{"compound": "Na14Zn2S9", "space_group": "P-3", "method": "r2SCAN", "volume per atom [Å^3/atom]": 23.1}
{"compound": "Ce(CN2)F", "space_group": "Cmcm", "method": "r2SCAN", "volume per atom [Å^3/atom]": 12.9}
{"compound": "ScTi2Pt3", "space_group": "P2/m", "method": "r2SCAN", "volume per atom [Å^3/atom]": 16.1}
{"compound": "Ca2YAg3", "space_group": "Cmmm", "method": "r2SCAN", "volume per atom [Å^3/atom]": 24.5}
{"compound": "Cs2N2S", "space_group": "C2/c", "method": "r2SCAN+rVV10", "volume per atom [Å^3/atom]": 28.0}
{"compound": "Remeika phase Y3Co4Ge13", "method": "r2SCAN", "volume per atom [Å^3/atom]": 16.6}
{"compound": "Na2TlPbCl6", "space_group": "R3", "method": "r2SCAN+rVV10", "volume per atom [Å^3/atom]": 27.4}
{"compound": "PdBr4Cl", "space_group": "P-1", "method": "r2SCAN+rVV10", "volume per atom [Å^3/atom]": 29.7}